Relaxed structures from a DFT study of Ga on Si's site at the Si core of the 90° Shockley partial in SiC (F-43m)

They can include metastable forms and reference structures, such as a clean host or a free molecule. Learned potentials proposed many of the starting structures, and made any amorphous part.

The defect in the dipole's cell (C288GaSi287, charge -1), relaxed in r2SCAN:
576
Lattice="15.0888 -15.1411 0.0158 16.9147 15.1411 -0.0209 0 0 12.3218" pbc="T T T"
Si 17.454 -12.28 0.012
C 12.054 -10.415 0.01
C 17.392 -10.391 0.01
Si 13.837 -9.778 0.009
C 8.446 -7.883 0.016
C 13.825 -7.883 0.006
Si 15.609 -7.253 0.006
C 15.647 -5.362 0.005
C 20.928 -5.38 0.006
Si 22.7 -4.787 0.022
Si 6.615 -4.692 0.027
Si 17.433 -4.733 0.003
C 22.753 -2.901 0.024
C 27.842 -2.918 0.008
C 17.54 -2.844 0
Si 14.033 -2.198 0.002
C 2.602 -0.306 0.033
C 14.295 -0.314 0.003
Si 0.808 0.32 0.006
Si 6.035 0.371 0.007
C 16.278 2.212 -0.002
C 27.267 2.157 0.005
Si 18.079 2.844 -0.006
Si 29.044 2.83 -0.006
Si 12.822 2.896 -0.001
C 18.154 4.734 0
C 23.55 4.684 0.028
C 12.866 4.763 0.005
Si 25.353 5.334 0.004
Si 14.628 5.377 0.002
Si 19.951 5.359 0.005
C 9.34 7.242 -0.003
C 14.634 7.254 0.006
C 19.967 7.254 0.002
Si 11.104 7.85 0.019
Si 16.399 7.888 -0.001
Si 21.758 7.898 0.005
C 11.08 9.714 0.047
C 16.358 9.773 -0.004
C 21.734 9.795 -0.005
Si 12.826 10.354 0.005
Si 18.125 10.411 -0.009
C 18.01 12.299 -0.006
Si 14.468 12.907 -0.017
C 6.588 -2.843 0.097
Si 10.909 0.497 0.138
Si 23.544 2.759 0.065
Si 24.523 -2.324 0.17
C 25.055 -0.5 0.606
Si 8.806 0.501 1.161
C 26.589 -0.494 1.316
C 13.05 -12.935 1.547
C 14.737 -10.405 1.549
C 20.028 -10.361 1.533
Si 16.506 -9.77 1.548
C 11.133 -7.887 1.547
C 16.491 -7.882 1.546
C 21.776 -7.881 1.538
Si 12.931 -7.253 1.547
Si 23.546 -7.295 1.55
Si 18.262 -7.25 1.544
C 12.97 -5.353 1.547
C 18.293 -5.367 1.543
Si 20.068 -4.753 1.545
Si 9.373 -4.662 1.511
Si 14.774 -4.729 1.546
C 20.151 -2.868 1.539
C 14.882 -2.836 1.547
C 9.433 -2.733 1.456
Si 11.341 -2.156 1.53
Si 16.697 -2.203 1.539
C 22.172 -0.381 1.489
C 16.937 -0.317 1.526
Si 18.761 0.312 1.498
Si 30.172 0.311 1.512
C 3.259 2.231 1.532
C 13.648 2.219 1.541
C 18.961 2.2 1.528
C 8.449 2.319 1.466
Si 20.795 2.807 1.533
Si 4.982 2.908 1.518
Si 10.198 2.943 1.524
Si 15.424 2.85 1.54
C 15.495 4.737 1.542
C 20.847 4.71 1.543
C 26.245 4.665 1.539
C 10.219 4.794 1.538
Si 6.696 5.401 1.507
Si 11.988 5.379 1.544
Si 17.275 5.37 1.54
C 17.29 7.26 1.541
C 22.669 7.253 1.549
Si 13.747 7.872 1.547
Si 19.073 7.895 1.539
C 13.711 9.748 1.549
C 19.041 9.789 1.535
Si 15.461 10.395 1.537
Si 20.825 10.438 1.531
C 15.362 12.28 1.527
Si 17.102 12.929 1.525
C 16.88 14.822 1.521
Si 14.814 -12.296 1.551
Si 11.132 -9.804 1.552
Si 7.551 -7.234 1.564
C 23.542 -5.446 1.559
C 7.563 -5.318 1.558
Si 25.291 -4.839 1.625
C 3.826 -2.81 1.552
Si 21.925 -2.272 1.553
Si 26.964 -2.33 1.555
Si 5.63 -2.154 1.564
C 5.336 -0.259 1.61
C 11.758 -0.301 1.589
Si 3.48 0.339 1.559
Si 13.499 0.327 1.558
Si 26.27 2.728 1.552
Si 22.655 5.333 1.567
C 11.988 7.242 1.556
C 25.262 -2.996 1.715
C 24.383 2.108 1.656
Si 23.92 0.233 1.869
C 9.092 -0.276 2.892
Si 8.604 -2.107 3.021
C 29.274 -0.336 3.012
Si 21.341 0.27 3.018
Si 27.401 0.264 2.964
Si 7.576 2.944 3.014
C 7.579 4.801 3.042
C 15.714 -12.926 3.089
Si 17.465 -12.288 3.091
C 12.051 -10.423 3.089
C 17.394 -10.401 3.087
Si 13.835 -9.783 3.087
Si 19.148 -9.759 3.082
C 8.448 -7.892 3.099
C 13.825 -7.887 3.086
C 19.131 -7.886 3.083
Si 15.609 -7.255 3.085
Si 20.895 -7.275 3.08
Si 10.24 -7.232 3.085
C 15.648 -5.365 3.084
C 20.904 -5.416 3.085
C 10.265 -5.306 3.073
Si 22.669 -4.847 3.092
Si 12.085 -4.704 3.087
Si 17.433 -4.734 3.083
Si 6.66 -4.636 3.093
C 22.676 -3.02 3.089
C 27.844 -2.904 3.103
C 12.175 -2.806 3.097
C 17.538 -2.846 3.079
C 6.65 -2.668 3.105
Si 2.872 -2.198 3.084
Si 14.027 -2.191 3.091
Si 19.327 -2.223 3.077
C 2.621 -0.306 3.087
C 14.299 -0.307 3.111
C 19.548 -0.334 3.056
Si 0.822 0.321 3.07
Si 10.862 0.344 3.09
Si 16.104 0.324 3.085
C 11.015 2.237 3.06
C 16.286 2.212 3.078
C 21.658 2.157 3.096
C 27.243 2.162 3.065
C 5.821 2.353 3.07
Si 18.087 2.843 3.073
Si 29.033 2.818 3.061
Si 12.788 2.853 3.076
C 12.846 4.735 3.083
C 18.16 4.736 3.078
C 23.547 4.681 3.129
Si 25.355 5.326 3.088
Si 9.341 5.397 3.073
Si 14.618 5.363 3.082
Si 19.958 5.362 3.082
C 14.629 7.244 3.085
C 9.338 7.251 3.082
C 19.978 7.266 3.08
Si 11.106 7.845 3.102
Si 16.397 7.884 3.08
Si 21.775 7.91 3.084
C 11.09 9.698 3.13
C 16.359 9.771 3.077
C 21.765 9.831 3.075
Si 12.826 10.357 3.095
Si 18.126 10.409 3.072
C 18.024 12.297 3.065
Si 14.462 12.916 3.057
Si 6.01 0.498 3.21
Si 23.533 2.759 3.185
Si 24.356 -2.348 3.267
C 23.844 -0.514 3.731
Si 8.102 0.507 4.249
C 22.304 -0.502 4.404
C 26.731 -0.381 4.548
C 8.437 2.32 4.549
C 13.037 -12.939 4.623
Si 14.809 -12.302 4.628
C 14.734 -10.41 4.629
C 20.028 -10.363 4.63
Si 11.151 -9.782 4.629
Si 16.504 -9.775 4.627
C 11.144 -7.876 4.623
C 16.489 -7.887 4.626
C 21.777 -7.88 4.621
Si 18.258 -7.254 4.623
Si 23.546 -7.285 4.637
Si 7.548 -7.233 4.637
Si 12.938 -7.249 4.625
C 12.978 -5.354 4.621
C 18.288 -5.374 4.624
C 23.543 -5.43 4.645
C 7.556 -5.305 4.632
Si 20.061 -4.767 4.623
Si 9.369 -4.665 4.622
Si 14.778 -4.729 4.623
C 20.136 -2.892 4.621
C 3.808 -2.83 4.624
C 14.892 -2.84 4.623
C 9.411 -2.736 4.617
Si 21.907 -2.329 4.611
Si 26.957 -2.273 4.632
Si 11.299 -2.156 4.65
Si 16.701 -2.204 4.621
Si 5.582 -2.148 4.627
C 16.941 -0.318 4.621
Si 3.418 0.332 4.647
Si 13.435 0.339 4.647
Si 18.743 0.316 4.603
Si 30.153 0.308 4.571
C 3.252 2.229 4.622
C 13.637 2.221 4.62
C 18.949 2.206 4.617
Si 15.422 2.847 4.617
Si 20.776 2.822 4.621
Si 26.34 2.806 4.638
Si 4.978 2.907 4.621
Si 10.192 2.898 4.598
C 15.493 4.735 4.621
C 20.84 4.721 4.627
C 26.281 4.707 4.622
C 10.215 4.766 4.609
Si 22.649 5.344 4.649
Si 6.697 5.398 4.593
Si 11.983 5.369 4.626
Si 17.275 5.367 4.619
C 11.987 7.235 4.638
C 17.29 7.256 4.62
C 22.666 7.26 4.63
Si 13.747 7.867 4.627
Si 19.072 7.89 4.62
C 13.715 9.741 4.628
C 19.037 9.781 4.614
Si 15.463 10.397 4.616
Si 20.819 10.425 4.614
C 15.368 12.287 4.602
Si 17.112 12.932 4.603
C 16.886 14.825 4.584
Si 25.3 -4.828 4.684
C 25.275 -2.975 4.74
C 5.163 -0.283 4.681
C 11.577 -0.27 4.693
C 24.557 2.141 4.741
Si 24.987 0.259 4.954
C 7.826 -0.285 5.96
Si 21.514 0.261 6.049
C 10.28 -5.332 6.148
Si 8.323 -2.142 6.091
C 19.635 -0.337 6.102
C 29.357 -0.34 6.126
Si 27.566 0.263 6.082
C 21.69 2.159 6.138
C 5.872 2.257 6.144
Si 7.586 2.931 6.102
C 7.578 4.789 6.128
Si 9.343 5.384 6.148
C 18.03 12.3 6.147
Si 14.468 12.907 6.142
C 15.707 -12.926 6.171
Si 17.459 -12.287 6.174
C 12.055 -10.416 6.171
C 17.393 -10.397 6.168
Si 13.837 -9.779 6.17
Si 19.147 -9.742 6.162
C 8.448 -7.888 6.175
C 13.825 -7.883 6.167
C 19.136 -7.867 6.163
Si 15.609 -7.253 6.166
Si 20.906 -7.255 6.162
Si 10.244 -7.242 6.163
C 15.647 -5.362 6.166
C 20.927 -5.381 6.166
Si 22.7 -4.788 6.183
Si 6.607 -4.695 6.17
Si 12.095 -4.716 6.16
Si 17.433 -4.733 6.164
C 22.752 -2.901 6.185
C 27.842 -2.918 6.167
C 6.527 -2.806 6.152
C 12.206 -2.824 6.158
C 17.541 -2.843 6.162
Si 2.881 -2.195 6.178
Si 14.037 -2.198 6.162
Si 19.338 -2.22 6.153
C 2.613 -0.307 6.194
C 14.296 -0.313 6.163
Si 0.811 0.32 6.166
Si 16.093 0.324 6.152
Si 6.047 0.357 6.181
C 16.279 2.212 6.159
C 27.267 2.156 6.166
C 11.072 2.345 6.153
Si 18.08 2.845 6.155
Si 23.544 2.758 6.226
Si 29.044 2.829 6.155
Si 12.823 2.897 6.16
C 18.154 4.735 6.161
C 23.55 4.683 6.19
C 12.867 4.764 6.166
Si 25.354 5.331 6.165
Si 14.629 5.378 6.163
Si 19.951 5.358 6.166
C 9.339 7.24 6.158
C 14.636 7.255 6.167
C 19.968 7.255 6.163
Si 11.103 7.85 6.18
Si 16.402 7.89 6.161
Si 21.759 7.893 6.169
C 11.08 9.713 6.208
C 16.363 9.776 6.157
C 21.733 9.791 6.158
Si 12.826 10.354 6.166
Si 18.13 10.412 6.155
Si 24.522 -2.324 6.331
Si 10.912 0.498 6.299
C 25.055 -0.501 6.767
Si 8.811 0.501 7.329
C 26.588 -0.494 7.477
C 9.437 -2.734 7.598
C 8.449 2.318 7.625
C 13.05 -12.935 7.707
Si 14.814 -12.296 7.711
C 14.738 -10.405 7.709
C 20.029 -10.363 7.689
Si 11.132 -9.803 7.713
Si 16.506 -9.77 7.707
C 11.133 -7.887 7.708
C 16.491 -7.882 7.705
C 21.776 -7.882 7.698
Si 12.931 -7.253 7.708
Si 18.262 -7.25 7.705
Si 23.546 -7.295 7.711
Si 7.55 -7.231 7.716
C 12.97 -5.352 7.708
C 18.293 -5.367 7.704
C 23.542 -5.446 7.719
C 7.561 -5.312 7.699
Si 20.067 -4.753 7.706
Si 9.374 -4.662 7.664
Si 14.774 -4.729 7.707
C 20.151 -2.868 7.701
C 3.831 -2.809 7.722
C 14.883 -2.836 7.708
Si 21.925 -2.272 7.714
Si 26.964 -2.33 7.715
Si 5.635 -2.152 7.731
Si 11.342 -2.155 7.682
Si 16.697 -2.203 7.7
C 22.172 -0.381 7.65
C 11.759 -0.301 7.749
C 16.938 -0.317 7.687
Si 3.481 0.338 7.73
Si 13.499 0.327 7.719
Si 18.762 0.312 7.659
Si 30.172 0.311 7.672
C 3.26 2.23 7.696
C 13.648 2.22 7.701
C 18.961 2.2 7.689
Si 26.27 2.728 7.713
Si 20.795 2.807 7.694
Si 4.982 2.906 7.678
Si 10.198 2.943 7.685
Si 15.425 2.85 7.701
C 15.496 4.737 7.703
C 20.847 4.711 7.704
C 26.245 4.665 7.7
C 10.219 4.794 7.699
Si 22.655 5.334 7.729
Si 6.696 5.401 7.669
Si 11.988 5.379 7.705
Si 17.275 5.37 7.702
C 11.988 7.242 7.717
C 17.291 7.26 7.702
C 22.669 7.254 7.711
Si 13.747 7.872 7.708
Si 19.073 7.896 7.703
C 13.711 9.749 7.709
C 19.042 9.79 7.698
Si 15.461 10.396 7.697
Si 20.826 10.439 7.701
C 15.363 12.28 7.682
Si 17.103 12.929 7.684
C 16.881 14.822 7.678
Si 25.291 -4.839 7.786
C 5.335 -0.258 7.775
C 24.383 2.108 7.818
C 25.262 -2.996 7.875
Si 23.92 0.233 8.03
C 9.092 -0.282 9.051
Si 27.401 0.264 9.125
C 15.711 -12.925 9.249
C 12.051 -10.422 9.25
C 17.392 -10.396 9.246
Si 13.835 -9.782 9.248
Si 19.149 -9.76 9.242
C 13.825 -7.887 9.247
C 19.131 -7.886 9.243
Si 15.609 -7.255 9.246
Si 20.895 -7.274 9.241
Si 10.238 -7.229 9.245
C 15.648 -5.365 9.245
C 20.904 -5.416 9.245
C 10.262 -5.304 9.231
Si 12.082 -4.703 9.247
Si 17.432 -4.734 9.244
Si 6.671 -4.621 9.242
C 17.537 -2.846 9.241
C 6.732 -2.7 9.161
Si 19.326 -2.223 9.238
Si 8.6 -2.121 9.163
C 2.613 -0.304 9.249
C 19.547 -0.334 9.217
C 29.274 -0.336 9.171
Si 0.821 0.321 9.231
Si 16.104 0.324 9.246
Si 21.341 0.27 9.179
C 11.014 2.235 9.22
C 16.286 2.212 9.239
C 27.242 2.163 9.226
C 5.824 2.366 9.223
Si 18.087 2.843 9.234
Si 29.033 2.819 9.222
Si 7.576 2.946 9.175
Si 12.787 2.852 9.237
C 12.846 4.734 9.244
C 18.16 4.736 9.239
C 7.581 4.804 9.203
Si 25.354 5.331 9.248
Si 9.342 5.398 9.234
Si 14.617 5.362 9.243
Si 19.958 5.363 9.243
C 14.627 7.243 9.246
C 9.338 7.252 9.243
C 19.979 7.266 9.241
Si 16.395 7.883 9.242
Si 21.775 7.919 9.248
C 16.356 9.769 9.237
C 21.768 9.839 9.238
Si 18.123 10.409 9.237
C 18.007 12.297 9.217
Si 14.463 12.916 9.216
Si 17.461 -12.281 9.253
C 8.445 -7.885 9.257
Si 22.669 -4.846 9.253
C 22.676 -3.02 9.25
C 27.845 -2.904 9.263
C 12.169 -2.805 9.256
Si 2.857 -2.204 9.263
Si 14.024 -2.191 9.251
C 14.298 -0.307 9.272
Si 10.859 0.342 9.251
C 21.658 2.158 9.257
Si 23.533 2.76 9.346
C 23.547 4.683 9.29
Si 11.107 7.846 9.263
C 11.09 9.699 9.29
Si 12.826 10.357 9.255
Si 24.357 -2.348 9.428
Si 5.997 0.509 9.385
C 23.844 -0.514 9.892
Si 8.093 0.5 10.407
C 22.305 -0.502 10.565
C 26.732 -0.381 10.709
Si 30.152 0.308 10.732
C 8.435 2.317 10.71
C 16.882 14.825 10.745
C 13.036 -12.939 10.784
Si 14.808 -12.301 10.789
C 14.734 -10.409 10.79
C 20.028 -10.361 10.791
Si 11.15 -9.78 10.79
Si 16.504 -9.773 10.788
C 11.142 -7.874 10.784
C 16.489 -7.885 10.787
C 21.778 -7.879 10.782
Si 18.259 -7.254 10.783
Si 23.546 -7.285 10.798
Si 7.546 -7.224 10.797
Si 12.936 -7.248 10.786
C 12.975 -5.352 10.782
C 18.288 -5.374 10.785
C 23.544 -5.429 10.805
C 7.555 -5.3 10.794
Si 20.061 -4.767 10.784
Si 25.3 -4.827 10.845
Si 9.365 -4.66 10.784
Si 14.776 -4.729 10.784
C 3.707 -2.854 10.788
C 20.136 -2.892 10.782
C 14.888 -2.84 10.784
C 9.407 -2.735 10.778
Si 21.907 -2.329 10.772
Si 26.958 -2.273 10.793
Ga 5.597 -2.151 10.783
Si 11.29 -2.157 10.811
Si 16.699 -2.204 10.782
C 16.94 -0.318 10.782
C 5.133 -0.178 10.845
Si 13.433 0.338 10.808
Si 18.742 0.316 10.764
Si 3.405 0.355 10.81
C 3.239 2.249 10.783
C 13.636 2.22 10.781
C 18.949 2.206 10.778
Si 15.421 2.846 10.778
Si 20.776 2.822 10.782
Si 26.339 2.808 10.798
Si 4.976 2.906 10.782
Si 10.189 2.896 10.758
C 15.492 4.733 10.782
C 20.84 4.722 10.788
C 26.28 4.711 10.783
C 10.215 4.765 10.769
Si 22.648 5.347 10.81
Si 6.697 5.399 10.754
Si 11.982 5.368 10.787
Si 17.273 5.364 10.78
C 11.986 7.234 10.799
C 17.286 7.251 10.781
C 22.666 7.262 10.791
Si 13.746 7.866 10.788
Si 19.067 7.886 10.781
C 13.713 9.74 10.788
C 19.027 9.767 10.775
Si 15.461 10.396 10.777
Si 20.805 10.441 10.775
C 15.362 12.285 10.763
Si 17.106 12.93 10.763
C 25.277 -2.975 10.901
C 11.576 -0.27 10.855
C 24.557 2.142 10.902
Si 24.988 0.259 11.115
C 7.819 -0.286 12.121
Si 21.514 0.261 12.21
Si 27.566 0.263 12.243
C 15.704 -12.925 12.333
Si 19.147 -9.742 12.324
C 19.137 -7.867 12.325
Si 20.906 -7.255 12.322
Si 10.242 -7.239 12.325
C 10.277 -5.329 12.312
Si 12.092 -4.714 12.323
C 12.199 -2.823 12.322
Si 2.862 -2.201 12.322
Si 19.338 -2.22 12.314
Si 8.318 -2.148 12.267
C 19.635 -0.337 12.263
C 29.357 -0.34 12.288
Si 16.092 0.323 12.313
C 21.69 2.159 12.299
C 5.875 2.276 12.317
C 11.07 2.344 12.314
Si 7.586 2.935 12.264
C 7.58 4.794 12.288
Si 9.344 5.386 12.308
